formula; case; method; remark; result
a-HfO2 with a surface OH coverage of 6.7 per nm²; "reaction [C6H6N]* + LaCp3 → C5H5* + [C6H6N]La(C5H5)2 (LaCp3 = tris(cyclopentadienyl)lanthanum) at a full inhibitor layer of aniline (bound by aniline + OH* → C6H6N* + H2O; 4.2 per nm²), 1.19 nm² cell"; optB88-vdW//r²SCAN+rVV10; "not checked against measurements; from a constrained structure, not a true saddle; one patch of a glass that a learned potential made; the constraint may raise the top"; "apparent barrier (transition state vs. separated reactants) 1.15 eV; surface reaction barrier starting from the adsorbed state 2.28 eV"
a-SiO2 with a surface OH coverage of 4.1 per nm²; "Mo(CO)6 adsorbed on a full inhibitor layer of (dimethylamino)dimethyl(octyl)silane (bound by SiMe2(nOct)(NMe2) + H* → SiC10H23* + C2H7N; 2.8 per nm²), 1.45 nm² cell, gas at 10 Pa"; transition-state theory on optB88-vdW//r²SCAN+rVV10; "not checked against measurements; one patch of a glass that a learned potential made; the slab has a lower form; with estimated vibrations"; base-10 logarithm of the equilibrium fractional coverage of the intact adsorbate at 250 °C, without reactions -3.9
TiN(100) (clean surface); "reaction [C6H6N]* + W(CO)6 → [C6H6N]W(CO)5* + CO at a full inhibitor layer of aniline (bound by aniline → C6H6N* + ½ H2; 4.5 per nm²), 1.78 nm² cell, gas at 10 Pa"; transition-state theory on optB88-vdW//r²SCAN+rVV10; "not checked against measurements; from a constrained structure, not a true saddle; its electronic state is in doubt; with estimated vibrations"; log10 of the rate constant from the adsorbed state in s⁻¹ at 250 °C -42.0
bare tungsten(110); "reaction [C4H9S]* + Mo(PhEt)2 → [C4H9S]Mo(PhEt)* + PhEt (Mo(PhEt)2 = bis(ethylbenzene)molybdenum) at a full inhibitor layer of butanethiol (bound by BuSH → C4H9S* + ½ H2; 6.1 per nm²), 1.48 nm² cell"; rev-vdW-DF2//r²SCAN+rVV10; "not checked against measurements; from a constrained structure, not a true saddle; its electronic state is in doubt"; surface reaction barrier starting from the adsorbed state 10.08 eV
bare ruthenium(0001); reaction Ni(dmap)2 → Ni(dmap)* + dmap* (Ni(dmap)2 = bis(1-dimethylamino-2-propoxo)nickel), 1.57 nm² cell, gas at 10 Pa; transition-state theory on r²SCAN+rVV10; "this method missed its lab check on sticking probabilities; the adsorbed molecule has a nearly broken bond; the saddle may be that of another motion"; "log10 of the site-normalized net reaction rate in s⁻¹ at 150 °C, with competing channels neglected 4.2; log10 of the site-normalized net reaction rate in s⁻¹ at 250 °C, with competing channels neglected 4.1; log10 of the site-normalized net reaction rate in s⁻¹ at 350 °C, with competing channels neglected 3.9; log10 of the site-normalized net reaction rate in s⁻¹ at 450 °C, with competing channels neglected 3.7"